First-principles data

We ran HSE06 on a titanium–oxygen divacancy in anatase TiO2 (remark: the host may rearrange around v_O–v_Ti(+2); a lower state of v_O–v_Ti(+2) may be missing; the host may rearrange around v_Ti(0)) and found that its E_bind (Fermi level at the host's own trapped hole's level, energy cost of separating the pair) is 0.25 eV.
We ran r²SCAN with HSE06 band edges on a tin-on-magnesium antisite defect in orthorhombic MgSnN2 (chemical potentials set by the host's decomposition products) (remark: further charges may be stable) and found that its defect formation energy ΔHD,q (q = +2, EF = EV) is -2.28 eV, its defect formation energy ΔHD,q (q = +1, EF = EV) is -0.13 eV and its defect formation energy ΔHD,q (q = 0, EF = EV) is 2.11 eV.